LDA run on Hf3SSe5 (P31m) finished: formation energy = -1.39 eV per atom
WC run on ZrScFe7 (Cm) (remark: doubtful: it includes the strain energy of another functional's geometry) finished: formation energy = -0.13 eV per atom